Calculated properties

According to r²SCAN, Cs3RbGa4H4 (Pm) (remark: doubtful) has a mean nearest-neighbour distance of 2.040 Å and a cell length c of 11.57 Å.